Calculated properties

[r2SCAN] Sb4SSeTe4, sheet, -2% uniaxial strain along a shortest lattice vector (remark: doubtful): VBM depth below vacuum = 4.97 eV
[HSE06] CdBr₂ (cadmium(II) bromide), freestanding sheet: VBM depth below vacuum = 8.00 eV
[HSE06] In₂Si₂P₃Br₃, freestanding sheet, fixed Al₂Si₂P₃Br₃ cell (remark: doubtful): VBM depth below vacuum = 5.94 eV
[r²SCAN+rVV10] ZrSnS₂Se₂, freestanding sheet, ε_biax = +1% in plane (remark: doubtful): VBM depth below vacuum = 6.52 eV
[PBEsol] GaB₃N₂P₂, freestanding sheet: VBM depth below vacuum = 5.15 eV
[r2SCAN] Sb₂Se₃ (antimony triselenide), freestanding sheet: VBM depth below vacuum = 5.30 eV
[WC] Sn₂SSe, freestanding sheet: VBM depth below vacuum = 4.27 eV
[PBEsol] PbI2, sheet: VBM depth below vacuum = 6.32 eV
[r2SCAN] Sn₂ZrS₆, freestanding sheet: VBM depth below vacuum = 7.00 eV
[HSE06] Sn₂SeTe, freestanding sheet, ε_biax = +1.2% in plane: VBM depth below vacuum = 4.43 eV
[PBEsol] GeSb₂Te₄ (GST124), freestanding sheet, +2% uniaxial strain along the shortest lattice vector, other dimensions fixed (remark: doubtful): VBM depth below vacuum = 5.12 eV
[HSE06] USbAsO₆, freestanding sheet (remark: doubtful): VBM depth below vacuum = 6.93 eV
[r2SCAN] Bi₂O₂ClBr, freestanding sheet, ε_biax = -1% in plane: VBM depth below vacuum = 7.56 eV
[PBEsol] InSe (indium monoselenide), freestanding sheet: VBM depth below vacuum = 6.02 eV
[WC] Pb₂SSe, freestanding sheet (remark: doubtful): VBM depth below vacuum = 4.31 eV
[HISS+SOC] Hf₄ZrSe₁₀, freestanding sheet, ε_biax = +1.5% in plane: VBM depth below vacuum = 6.47 eV
[HSE06] CrOCl (chromium(III) oxychloride), freestanding sheet, uniaxial strain of -1% in the sheet plane, transverse to the shortest primitive vector: VBM depth below vacuum = 7.59 eV
[HISS] WMo₂S₆, freestanding sheet, ε_biax = +4.5% in plane: VBM depth below vacuum = 6.34 eV
[HSE06] Ge₂SeTe, freestanding sheet, uniaxial strain of +3% parallel to the shortest primitive vector (remark: doubtful): VBM depth below vacuum = 4.50 eV
[r2SCAN] SnCdSe2, sheet (remark: doubtful): VBM depth below vacuum = 5.19 eV
[mTASK] WMoS₃Se, freestanding sheet, εyy = +2%, other strain components zero, y in-plane and ⊥ shortest lattice vector (remark: doubtful): VBM depth below vacuum = 5.85 eV
[PBEsol] ScSb₃Se₄Te₂, freestanding sheet, uniaxial strain of +2% in the sheet plane, transverse to the shortest primitive vector (remark: doubtful): VBM depth below vacuum = 5.60 eV
[rev-vdW-DF2] Pb₂SeTe, freestanding sheet: VBM depth below vacuum = 4.60 eV
[LDA] Ge3TeSeS4, sheet, on the lattice of Sn3TeSeS4 (remark: doubtful): VBM depth below vacuum = 6.30 eV
[r2SCAN] Hf3TiS8, sheet, on the lattice of Hf3TiSe8: VBM depth below vacuum = 6.84 eV
[HSE06] SnSeTe, sheet, +1% biaxial strain in its plane: VBM depth below vacuum = 5.92 eV
[PBEsol] SnZnSe2, sheet, +3.6% biaxial strain in its plane (remark: doubtful): VBM depth below vacuum = 5.45 eV
[HLE17] NbSe₂Cl₂, freestanding sheet, uniaxial strain of +2% in the sheet plane, transverse to the shortest primitive vector: VBM depth below vacuum = 6.86 eV
[r2SCAN] Bi2Te3, sheet: VBM depth below vacuum = 5.48 eV
[HSEsol] VCl3, sheet, on the lattice of TiCl3: VBM depth below vacuum = 7.90 eV
[HSE06@PBE] BiSb3SeTe5, sheet, +2% uniaxial strain in its plane, at right angles to a shortest lattice vector (remark: doubtful): VBM depth below vacuum = 5.24 eV
[LDA] GeSc₂Se₄, freestanding sheet (remark: doubtful): VBM depth below vacuum = 5.46 eV